PBEsol ΔSCF on r2SCAN+rVV10 geometries run on adsorbate-free Rh (111) facet, Si atom (bonded to 3 Rh of the surface) of the adsorbed product of the step SiH3* → SiH2* + H* (earlier: SiH4 dissociates at its bond to H), surface concentration Γ = 1.01 nm⁻² (remark: its lab check passed, but had no case like this; two H had left the Si atom beforehand, which the equation doesn't show; the product may have lower forms) finished: Si 2p3/2 XPS peak position on a Fermi-referenced binding-energy scale calibrated with one measured line = 98.87 eV
ωB97M-V//r2SCAN+rVV10 run on amorphous SiO2 with 4.1 OH per nm², reaction O-H* + Hf(MeCp)2Me(OMe) → O-Hf(MeCp)2(OMe)* + CH4 (Hf(MeCp)2Me(OMe) = methoxo(methyl)bis(methylcyclopentadienyl)hafnium) at a full inhibitor layer of acetic acid (bound by AcOH + OH* → C2H3O2* + H2O; 3.4 per nm²), less one molecule per cell,, 1.45 nm² cell (remark: not checked against measurements; one patch of a glass that a learned potential made; the slab has a lower form) finished: transition-state level, with the zero of energy at the separated reactants = 0.07 eV, E_TS − E_IS, with the adsorbed state as initial state (IS) = 1.22 eV, E_TS(inhibited) − E_TS(uninhibited), each at its best site = 0.68 eV, energy of the adsorbed products relative to the separated reactants = -2.36 eV, reaction energy from the separated reactants to the separated products = -2.18 eV
DFT-PBEsol run on wurtzite ZnO (P6₃mc, hexagonal), interstitial K diffusion, path: the lowest for long-range travel within one plane, charge +1 (remark: not checked against measurements) finished: migration energy ΔE_m = 0.43 eV
ωB97M(2) with measured sublimation enthalpies run on reaction Mo(N(CH3)2)4(g) + 2 chd(g) → Mo(s) + 2 cyclo[CH2CH2CH2CH2CHCH](g) + 4 CH3NCH2(g), chd: 1,3-cyclohexadiene (remark: the same calculation in ωB97M-V missed its lab check) finished: heat of reaction at 298 K (ΔH) = -0.16 eV
B2GP-PLYP-D3(BJ)//ωB97X-D3(BJ) run on e + GeO → Ge+ + O- + e (ion-pair production, gas phase) (remark: not checked against measurements) finished: thermodynamic threshold energy at 0 K = 13.14 eV
ωB97M-V/SMD//B3LYP-D4 with no outer waters and a literature proton hydration energy run on [Ni(H₂O)₆]³⁺(aq) ⇌ [Ni(OH)(H₂O)₅]²⁺(aq) + H⁺(aq) (remark: this method missed its lab check; the method's mean absolute error on like measurements is 4.1 log units; a ligand is largely a radical, so the oxidation state is only formal) finished: pKa value at 25 °C = -19.6, Δ_rG° at 25 °C = -111.8 kJ/mol
HSE06-D3(BJ)//r2SCAN+rVV10 with a ωB97M-V cluster correction run on Cl/NH-terminated β-Si₃N₄(0001) (6.0 Cl/nm², 6.0 NH/nm²), etch step (*N)2(*NH)SiCl + HCl(g) → (*N)2SiCl2···*NH2 (HCl adding across the Si-N back bond (to *NH)), simulation cell of 1.50 nm² (remark: r2SCAN+rVV10 missed its lab check on barriers) finished: E(TS) − E(adsorbed reactants) = 2.04 eV, transition-state energy minus the sum of the isolated reactant energies = 1.88 eV, ΔE‡_rev = 0.08 eV, largest energy rise from any state to a later one on the reaction profile (overall barrier) = 2.04 eV
DFT-r2SCAN run on non-crystalline In–Ga–Zn oxide with [In]:[Ga]:[Zn] = 3:2:1, O atom (bonded to 1 In and 2 Ga; 3.62 Å from the defect) at an O vacancy holding two H (charge +2; as one H on metal and a hydroxyl; the missing O was bonded to 2 In and 1 Zn; nearest metals In at 1.9 Å, Zn at 2.3 Å, In at 2.6 Å, Ga at 2.9 Å and Ga at 3.3 Å) (remark: not checked against measurements; a learned potential made the glass; without the cell's charged background, about 0.2 eV higher per unit of positive charge; with the core hole its sign may differ) finished: initial-state O 1s core-level shift (CLS) from the mean O binding energy in the defect-free film = -0.47 eV, ΔE_B(O 1s, initial state) with respect to the same site in the defect-free cell = 0.01 eV
rev-vdW-DF2 run on Al-terminated Al₃Ta(110) with an adlayer of F atoms, in-plane cell area 1.4 nm² (remark: the surface itself rearranges; may be far too high, as forms that rebuild the surface were set aside) finished: work function Φ at 15.1 nm⁻² = 5.54 eV, mean net charge per adsorbate from Bader analysis, coverage 15.1 per nm² = -0.91 e, work function Φ at 18.6 nm⁻² = 5.12 eV, mean net charge per adsorbate from Bader analysis, coverage 18.6 per nm² = -0.91 e, work function Φ at 20.1 nm⁻² = 4.86 eV
PBEsol ΔSCF on r2SCAN+rVV10 geometries run on adsorbate-free W (110) facet, Si atom (in ClSi; bonded to Cl, and to 4 W of the surface) of reacted Si2Cl6 (split into ClSi (on W), Cl2Si (on W) and 3 × Cl (on W)), surface concentration Γ = 0.88 nm⁻² (remark: its lab check passed, but had no case like this; other products may be lower) finished: Si 2p3/2 XPS peak position on a Fermi-referenced binding-energy scale calibrated with one measured line = 99.69 eV
r2SCAN+rVV10 run on Pb/1H-WSe₂ monolayer with one upper-face Se monovacancy (one Pb atom, no substrate) (remark: this method missed its lab check) finished: E_sheet + E_free atom − E_sheet+atom at the most stable site = 3.03 eV, E_TS (through-sheet penetration, free atom = 0) = 4.16 eV, energy at the most stable site relative to bulk Pb = 0.07 eV, saddle-point energy for Pb permeation through the sheet, relative to bulk Pb = 7.26 eV, energy change from an adatom on the pristine sheet to the most stable site = -2.11 eV, energy of the penetration transition state referenced to the adatom on the pristine sheet = 5.08 eV
RPBE-D3//r2SCAN+rVV10 run on atomic Cl adsorbed on aminated monoclinic HfO2(001), with 3.8 bridging NH2 and 3.8 bridging OH per nm², at an adsorbate coverage of 0.95 per square nanometre (remark: not checked against measurements; the surface is metastable, as it has a lower form) finished: adsorption energy E_ads (negative = exothermic) = -1.43 eV, ΔE_ads relative to ½ Cl₂(g) = -0.13 eV
optB86b-vdW on r2SCAN geometries run on RuAl (Pm-3m), Li migration by the vacancy mechanism, on Ru's site, paired with a vacancy of Ru, rich limits set by the pure elements or spontaneous vacancies, ignoring other compounds (remark: the same calculation in r2SCAN missed its lab check; an upper bound; diffusion in real samples may be far faster) finished: E_a for diffusion, equilibrium c_v, Ru-rich = 3.70 eV, E_a for diffusion, equilibrium c_v, Al-rich = 2.45 eV
r2SCAN ΔSCF run on amorphous InGaZnO4 of low density (5.53 g/cm³), Ga atom (neighbours O at 1.81, 1.84, 1.86 and 1.87 Å; nearest metal Zn at 2.88 Å), defect-free, quenched sample 4 (remark: not checked against measurements; a learned potential made the glass) finished: Ga 2p binding energy relative to the average for gallium in the defect-free film = -0.33 eV
r2SCAN-D4/SMD//B3LYP-D4 run on wet-etch step in which aqueous OH⁻ breaks the Si-N bond of the SiCN cluster model Si(CH₃)(NH₂)₂-NHSiH₃, microsolvated by 3 extra waters, 1 mol/L etchant, associative route (remark: this method missed its lab check; ωB97M-V's Si-N barriers are far below those from measured etch rates) finished: Gibbs free energy of activation ΔG‡ at 25 °C for the greatest climb from the reactants or any previously reached minimum = 63.6 kJ/mol, common logarithm of the transition-state theory (TST) rate per bond per second in 1 molar etchant at 25 °C = 1.7
PBEsol ΔSCF on r2SCAN+rVV10 geometries run on adsorbate-free Ru (0001) facet, Mo atom (bonded to 6 F, and to Ru of the surface) of intact adsorbed MoF6, surface concentration Γ = 0.99 nm⁻² (remark: its lab check passed, but had no case like this; its calibration, in a metal, may not carry over; at best metastable, as a reacted form is lower; less sure for a transition metal in a compound) finished: Mo 3d5/2 XPS peak position on a Fermi-referenced binding-energy scale calibrated with one measured line = 230.27 eV